* Pt2Ni2Cu2Al9 [P-3m1], neutral Ni vacancy, 45-atom cell, from the pure elements: r²SCAN formation energy 2.34 eV
* ZrPdSi [Pnma], neutral Pd-on-Zr antisite, 24-atom cell, from the pure elements: r²SCAN+SOC formation energy 2.33 eV
* PbCo2F6 [P-31m], neutral F vacancy, 27-atom cell, from the pure elements: r²SCAN formation energy 5.28 eV
* IrCuAl6 [P4/mmm], neutral Al vacancy (next to 8 Al and 4 Cu), 32-atom cell, from the pure elements: HSE (remark: doubtful: it includes the strain energy of another functional's geometry) formation energy 0.77 eV
* Fe4CoAl2 [R-3m], neutral antisite Fe on the Co sublattice, 28-atom cell, from the pure elements: MACE-MPA-0 (machine-learned potential) formation energy 0.29 eV
* TaW3S2Se6 [Pmm2], neutral Se vacancy (site 1 of 3), 24-atom cell, from the pure elements: MACE-MPA-0 (machine-learned potential) (remark: doubtful: it includes the strain energy of another functional's geometry) formation energy 2.47 eV
* Ba4AgZn3 [Pmm2], neutral Ba vacancy (next to 7 Zn), 32-atom cell, from the pure elements: PET-OMat-S (machine-learned potential) formation energy 1.14 eV
* Au4AgCu2 [Pbam], neutral antisite Au on the Ag sublattice, 28-atom cell, from the pure elements: mBEEF (remark: doubtful: it includes the strain energy of another functional's geometry) formation energy -0.04 eV
* K2YSbTe4 [P2/m], neutral Y vacancy, 32-atom cell, from the pure elements: r²SCAN+rVV10 formation energy 7.46 eV
* Pd4GaAl3 [R3], neutral Pd vacancy (13-fold site), 32-atom cell, from the pure elements: r²SCAN+rVV10+SOC (remark: doubtful: it includes the strain energy of another functional's geometry) formation energy 2.29 eV
* Sn8GeSi7 [P-4], neutral Si interstitial, 32-atom cell, from the pure elements: rev-vdW-DF2 (remark: doubtful: it includes the strain energy of another functional's geometry) formation energy 2.87 eV
* Mg3Y3PtCuZn [P3], neutral Mg interstitial, 27-atom cell, from the pure elements: AM05 (remark: doubtful: it includes the strain energy of another functional's geometry) formation energy 1.77 eV
* RhCoAl2 [Fm-3m], neutral Rh vacancy, 32-atom cell, from the pure elements: HSE (remark: doubtful: it includes the strain energy of another functional's geometry) formation energy 2.86 eV
* Sc3Al3N2O6 [C2/m], neutral N vacancy, 28-atom cell, from the pure elements: HSE formation energy 4.57 eV
* BeH2 [I-42d], neutral F interstitial, 48-atom cell, from the pure elements: r²SCAN formation energy -2.10 eV
* Ti3HfCN3 [Pm-3m], neutral antisite N on the C sublattice, 32-atom cell, from the pure elements: SevenNet-0 (machine-learned potential) formation energy -1.41 eV